Calculated properties

Compound, Space group, Functional, Energy of mixing from LaB2O4Cl and LaB2O4Br in the P-1 structure [meV/atom]
La2B4O8BrCl, P1, AM05, 1.348